Simulation summary

## amorphous SiO2 with 4.1 OH per nm², reaction O-[C2H6ClSi]* + HfCl4 → O-HfCl3* + [C2H6ClSi]Cl at a full inhibitor layer of dichlorodimethylsilane (bound by SiMe2Cl2 + H* → SiC2H6Cl* + HCl; 2.8 per nm²), 1.45 nm² cell, gas at 10 Pa
transition-state theory on r²SCAN+rVV10 results
remark: not checked against measurements; one patch of a glass that a learned potential made; the slab has a lower form; with estimated vibrations
log10 of the net rate per site in s⁻¹ at 150 °C, ignoring competing reactions: -18.0
log10 of the net rate per site in s⁻¹ at 250 °C, ignoring competing reactions: -14.7
log10 of the net rate per site in s⁻¹ at 350 °C, ignoring competing reactions: -12.5

## OH- and NH-terminated β-Si₃N₄(0001) (6.0 OH/nm², 6.0 NH/nm²), reaction MoO2Br2 → MoO2Br2(HO)* (in which the surface's Si-O bond parts, with what it took from the surface in brackets), at a gas pressure of 10 Pa, in a 1.50 nm² simulation cell
transition-state theory on rev-vdW-DF2//r²SCAN+rVV10 results
remark: this method missed its lab check on sticking probabilities; the product can fall back, so it assumes a further step that takes 1 s; the slab has a lower form; with estimated vibrations
log10 of the net rate per site in s⁻¹ at 150 °C, ignoring competing reactions: -11.0
log10 of the net rate per site in s⁻¹ at 250 °C, ignoring competing reactions: -9.7
log10 of the net rate per site in s⁻¹ at 350 °C, ignoring competing reactions: -10.2
log10 of the net rate per site in s⁻¹ at 450 °C, ignoring competing reactions: -10.7

## amorphous HfO₂ with 6.7 OH/nm², reaction O-H* + Ru(EtCp)2 → O-Ru(EtCp)* + EtCpH (Ru(EtCp)2 = bis(ethylcyclopentadienyl)ruthenium) at a full inhibitor layer of acetylacetone (enol) (bound by Hacac + OH* → C5H7O2* + H2O; 3.3 per nm²), less one molecule per cell,, at a gas pressure of 10 Pa, in a 1.19 nm² simulation cell
transition-state theory on r²SCAN+rVV10 results
remark: not checked against measurements; a higher saddle may lie on the way; crowded by its periodic images; from a constrained structure, not a true saddle; one patch of a glass that a learned potential made; the separated products may be too high; with estimated vibrations
log10 of the net rate per site in s⁻¹ at 150 °C, ignoring competing reactions: -29.3
log10 of the net rate per site in s⁻¹ at 250 °C, ignoring competing reactions: -24.1
log10 of the net rate per site in s⁻¹ at 350 °C, ignoring competing reactions: -20.5

## amorphous MoO₃ with an OH density of 4.1 nm⁻², as a model of native Mo oxide, reaction Hf(OtBu)4 → HfC16H36O4(H)* (in which the surface's O-H bond parts, with what it took from the surface in brackets; Hf(OtBu)4 = tetrakis(tert-butoxo)hafnium), at a gas pressure of 10 Pa, in a 1.46 nm² simulation cell
transition-state theory on optB88-vdW//r²SCAN+rVV10 results
remark: r2SCAN+rVV10 missed its lab check on sticking probabilities; no saddle was found; one patch of a glass that a learned potential made; the product can fall back, so it assumes a further step that takes 1 s
log10 of the net rate per site in s⁻¹ at 150 °C, ignoring competing reactions: 4.1
log10 of the net rate per site in s⁻¹ at 250 °C, ignoring competing reactions: 4.0
log10 of the net rate per site in s⁻¹ at 350 °C, ignoring competing reactions: 1.8
log10 of the net rate per site in s⁻¹ at 450 °C, ignoring competing reactions: -0.8

## W native oxide, modeled as a-WO₃ with 4.1 OH/nm², reaction O-H* + MoO2Cl2 → O-MoOCl2(OH)*, at a gas pressure of 10 Pa, in a 1.46 nm² simulation cell
transition-state theory on r²SCAN+rVV10 results
remark: this method missed its lab check on sticking probabilities; one patch of a glass that a learned potential made; the product can fall back, so it assumes a further step that takes 1 s; with estimated vibrations
log10 of the net rate per site in s⁻¹ at 150 °C, ignoring competing reactions: -3.6
log10 of the net rate per site in s⁻¹ at 250 °C, ignoring competing reactions: -5.6
log10 of the net rate per site in s⁻¹ at 350 °C, ignoring competing reactions: -6.9
log10 of the net rate per site in s⁻¹ at 450 °C, ignoring competing reactions: -7.9

## bare Mo(110), reaction Mo(C6H6)2 → C12H11Mo* + H* (by C-H scission) at a full inhibitor layer of aniline (bound by aniline → C6H6N* + ½ H2; 2.6 per nm²), 1.54 nm² cell, gas at 10 Pa
transition-state theory on optB88-vdW//r²SCAN+rVV10 results
remark: not checked against measurements; a structure isn't fully relaxed; an unconfirmed saddle; assumes that the H is carried off; the inhibitors move aside, over an unknown barrier; with estimated vibrations
log10 of the net rate per site in s⁻¹ at 150 °C, ignoring competing reactions: -10.7
log10 of the net rate per site in s⁻¹ at 250 °C, ignoring competing reactions: -8.9
log10 of the net rate per site in s⁻¹ at 350 °C, ignoring competing reactions: -7.5

## amorphous Ta₂O₅ with 4.7 OH/nm², reaction OH* + Hacac → acac* + H2O (Hacac = acetylacetone (enol)), at a gas pressure of 10 Pa, in a 1.27 nm² simulation cell
transition-state theory on ωB97M-V//r²SCAN+rVV10 results
remark: r2SCAN+rVV10 missed its lab check on sticking probabilities; one patch of a glass that a learned potential made; the slab has a lower form
log10 of the net rate per site in s⁻¹ at 150 °C, ignoring competing reactions: 4.4
log10 of the net rate per site in s⁻¹ at 250 °C, ignoring competing reactions: 4.4
log10 of the net rate per site in s⁻¹ at 350 °C, ignoring competing reactions: 4.3
log10 of the net rate per site in s⁻¹ at 450 °C, ignoring competing reactions: 4.2

## disordered RuO₂ layer on Ru(0001), with 3.8 OH per nm² (a model of ruthenium's native oxide), reaction OH* + H2 → H* + H2O, at a gas pressure of 10 Pa, in a 1.57 nm² simulation cell
transition-state theory on r²SCAN+rVV10 results
remark: this method missed its lab check on barriers; one patch of a glass that a learned potential made
log10 of the net rate per site in s⁻¹ at 150 °C, ignoring competing reactions: -1.8
log10 of the net rate per site in s⁻¹ at 250 °C, ignoring competing reactions: -1.0
log10 of the net rate per site in s⁻¹ at 350 °C, ignoring competing reactions: -0.5
log10 of the net rate per site in s⁻¹ at 450 °C, ignoring competing reactions: -0.1

## clean Ru(0001) surface, reaction Ru(chd)(CO)3 → Ru(chd)(CO)2* + CO* (Ru(chd)(CO)3 = tricarbonyl(1,3-cyclohexadiene)ruthenium) at a full inhibitor layer of (dimethylamino)trimethylsilane (bound by SiMe3(NMe2) → SiC5H14N* + ½ H2; 1.9 per nm²), less one molecule per cell,, at a gas pressure of 10 Pa, in a 1.57 nm² simulation cell
transition-state theory on optB88-vdW//r²SCAN+rVV10 results
remark: not checked against measurements; the inhibitors move aside, over an unknown barrier; with estimated vibrations
log10 of the net rate per site in s⁻¹ at 150 °C, ignoring competing reactions: 4.2
log10 of the net rate per site in s⁻¹ at 250 °C, ignoring competing reactions: 4.1
log10 of the net rate per site in s⁻¹ at 350 °C, ignoring competing reactions: 4.1

## amorphous TiO₂ with 4.1 OH/nm², reaction MoCl5 → MoCl4* + Cl* at a full inhibitor layer of acetic acid (bound by AcOH + OH* → C2H3O2* + H2O; 4.1 per nm²), less one molecule per cell,, at a gas pressure of 10 Pa, in a 1.46 nm² simulation cell
transition-state theory on r²SCAN+rVV10 results
remark: not checked against measurements; one patch of a glass that a learned potential made; the product can fall back, so it assumes a further step that takes 1 s; with estimated vibrations
log10 of the net rate per site in s⁻¹ at 250 °C, ignoring competing reactions: -7.6
log10 of the net rate per site in s⁻¹ at 400 °C, ignoring competing reactions: -9.1
log10 of the net rate per site in s⁻¹ at 550 °C, ignoring competing reactions: -10.0

## bare amorphous Al2O3, reaction SiMe3(NMe2) → SiMe3* + NMe2* (SiMe3(NMe2) = (dimethylamino)trimethylsilane), 1.11 nm² cell, gas at 10 Pa
transition-state theory on rev-vdW-DF2//r²SCAN+rVV10 results
remark: this method missed its lab check on sticking probabilities; one patch of a glass that a learned potential made; the product can fall back, so it assumes a further step that takes 1 s
log10 of the net rate per site in s⁻¹ at 150 °C, ignoring competing reactions: 3.9
log10 of the net rate per site in s⁻¹ at 250 °C, ignoring competing reactions: 3.3
log10 of the net rate per site in s⁻¹ at 350 °C, ignoring competing reactions: 1.3
log10 of the net rate per site in s⁻¹ at 450 °C, ignoring competing reactions: -0.8

## clean W(110) surface, reaction Hf(OiPr)4 → Hf(OiPr)3* + OiPr* (Hf(OiPr)4 = tetraisopropoxohafnium) at a full inhibitor layer of aniline (bound by aniline → C6H6N* + ½ H2; 2.0 per nm²), less one molecule per cell,, at a gas pressure of 10 Pa, in a 1.48 nm² simulation cell
transition-state theory on r²SCAN+rVV10 results
remark: not checked against measurements; an unconfirmed saddle; the product can fall back, so it assumes a further step that takes 1 s; with estimated vibrations
log10 of the net rate per site in s⁻¹ at 150 °C, ignoring competing reactions: -8.4
log10 of the net rate per site in s⁻¹ at 250 °C, ignoring competing reactions: -6.8
log10 of the net rate per site in s⁻¹ at 350 °C, ignoring competing reactions: -5.7

## clean Cu(111) surface, reaction C4H10N* + H2O → BuNH2 + OH* at a full inhibitor layer of butylamine (bound by BuNH2 → C4H10N* + ½ H2; 6.1 per nm²), at a gas pressure of 10 Pa, in a 1.48 nm² simulation cell
transition-state theory on rev-vdW-DF2//r²SCAN+rVV10 results
remark: r2SCAN+rVV10 missed its lab check on layers' densities and losses; an unconfirmed saddle; with estimated vibrations
log10 of the net rate per site in s⁻¹ at 150 °C, ignoring competing reactions: -2.6
log10 of the net rate per site in s⁻¹ at 250 °C, ignoring competing reactions: -1.5
log10 of the net rate per site in s⁻¹ at 350 °C, ignoring competing reactions: -0.7
log10 of the net rate per site in s⁻¹ at 450 °C, ignoring competing reactions: -0.1

## clean (100)-oriented TiN surface, reaction Ru(chd)(CO)3 → C9H7O3Ru* + H* (by C-H scission, on the surface's metal atoms; Ru(chd)(CO)3 = tricarbonyl(1,3-cyclohexadiene)ruthenium) at a full inhibitor layer of acetylacetone (enol) (bound by Hacac → C5H7O2* + ½ H2; 3.4 per nm²), less one molecule per cell,, at a gas pressure of 10 Pa, in a 1.78 nm² simulation cell
transition-state theory on rev-vdW-DF2//r²SCAN+rVV10 results
remark: not checked against measurements; from a constrained structure, not a true saddle; its electronic state is in doubt; the final products' energy is unknown; with estimated vibrations
log10 of the net rate per site in s⁻¹ at 150 °C, ignoring competing reactions: -23.8
log10 of the net rate per site in s⁻¹ at 250 °C, ignoring competing reactions: -19.6
log10 of the net rate per site in s⁻¹ at 350 °C, ignoring competing reactions: -16.7

## clean Co(0001) surface, reaction Hf(NMe2)4 → Hf(NMe2)3* + NMe2* (Hf(NMe2)4 = tetrakis(dimethylamido)hafnium) at a full inhibitor layer of (dimethylamino)trimethylsilane (bound by SiMe3(NMe2) → SiC5H14N* + ½ H2; 2.0 per nm²), less one molecule per cell,, at a gas pressure of 10 Pa, in a 1.47 nm² simulation cell
transition-state theory on optB88-vdW//r²SCAN+rVV10 results
remark: not checked against measurements; an unconfirmed saddle; the inhibitors move aside, over an unknown barrier; the product can fall back, so it assumes a further step that takes 1 s; with estimated vibrations
log10 of the net rate per site in s⁻¹ at 150 °C, ignoring competing reactions: 2.3
log10 of the net rate per site in s⁻¹ at 250 °C, ignoring competing reactions: -1.4
log10 of the net rate per site in s⁻¹ at 350 °C, ignoring competing reactions: -4.1

## (2×1)-reconstructed Si(100) with each dimer capped by one OH and one H (OH groups all on the same side of the row), reaction O-H* + MoO2Cl2 → O-MoOCl2(OH)*, at a gas pressure of 10 Pa, in a 1.18 nm² simulation cell
transition-state theory on rev-vdW-DF2//r²SCAN+rVV10 results
remark: this method missed its lab check on sticking probabilities; a higher saddle may lie on the way; an unconfirmed saddle; from a constrained structure, not a true saddle; the product can fall back, so it assumes a further step that takes 1 s; with estimated vibrations
log10 of the net rate per site in s⁻¹ at 150 °C, ignoring competing reactions: -4.3
log10 of the net rate per site in s⁻¹ at 250 °C, ignoring competing reactions: -6.1
log10 of the net rate per site in s⁻¹ at 350 °C, ignoring competing reactions: -7.4
log10 of the net rate per site in s⁻¹ at 450 °C, ignoring competing reactions: -8.3

## clean Pt(111) surface, reaction HfCl4 → HfCl3* + Cl* at a full inhibitor layer of 3-hexyne (bound by hexyne → C6H9* + ½ H2; 3.0 per nm²), less one molecule per cell,, at a gas pressure of 10 Pa, in a 1.67 nm² simulation cell
transition-state theory on r²SCAN+rVV10 results
remark: not checked against measurements; the product can fall back, so it assumes a further step that takes 1 s; with estimated vibrations
log10 of the net rate per site in s⁻¹ at 150 °C, ignoring competing reactions: -4.0
log10 of the net rate per site in s⁻¹ at 250 °C, ignoring competing reactions: -3.1
log10 of the net rate per site in s⁻¹ at 350 °C, ignoring competing reactions: -3.8

## hydroxylated monoclinic ZrO₂(1̄11) facet bearing 4.5 bridging OH groups per square nanometer, reaction O-H* + MoO2Cl2 → O-MoO2Cl* + HCl at a full inhibitor layer of (dimethylamino)trimethylsilane (bound by SiMe3(NMe2) + H* → SiC3H9* + C2H7N; 3.0 per nm²), at a gas pressure of 10 Pa, in a 1.33 nm² simulation cell
transition-state theory on HSE06-D3(BJ)//r²SCAN+rVV10 results
remark: not checked against measurements; from a constrained structure, not a true saddle; the top may be a constrained point on the way into the layer; with estimated vibrations
log10 of the net rate per site in s⁻¹ at 250 °C, ignoring competing reactions: -8.0
log10 of the net rate per site in s⁻¹ at 400 °C, ignoring competing reactions: -6.5
log10 of the net rate per site in s⁻¹ at 550 °C, ignoring competing reactions: -5.5

## Ge(100)-(2×1), with one H on each dimer atom, reaction Ge-H* + SiH3Cl → Ge-Cl* + SiH4, 1.28 nm² cell, gas at 10 Pa
transition-state theory on ωB97M-V//r²SCAN+rVV10 results
remark: r2SCAN+rVV10 missed its lab check on sticking probabilities; a lower path may exist
log10 of the net rate per site in s⁻¹ at 150 °C, ignoring competing reactions: -15.2
log10 of the net rate per site in s⁻¹ at 250 °C, ignoring competing reactions: -12.0
log10 of the net rate per site in s⁻¹ at 350 °C, ignoring competing reactions: -9.7
log10 of the net rate per site in s⁻¹ at 450 °C, ignoring competing reactions: -8.1